Crystal  Space group  Case  Functional  Result
rhombohedral Sn7Ge24TcTe32  R3m  -  r2SCAN+rVV10  bulk modulus K 36 GPa
Y3SiN4F  I4/mcm  (101) surface  r²SCAN  surface energy 1.4 J m-2
monoclinic Li2TlMgSbSe4  Cm  -  r2SCAN+rVV10  magnetization M 0.0 μ_B/atom
cubic CaZn4Se5(210)  P2_13  -  r2SCAN+rVV10  surface energy 0.6 J m-2
GdY17FeGa5O36  Cm  (001) surface  r²SCAN  surface energy 1.4 J m-2
double perovskite La2MgGeO6  -  H_{i}  r²SCAN  binding energy for single-H insertion -3.16 eV; relaxation volume of one H interstitial 6.3 Å^3; difference in total cell magnetic moment (with minus without one interstitial H atom) 1 Bohr magnetons
orthorhombic Sc2Zr3In10Sn5  F222  -  r²SCAN  magnetization M 0.0 μ_B/atom
monoclinic Ga2Ge2O7(132)  C2/m  -  r²SCAN  surface energy 0.8 J m-2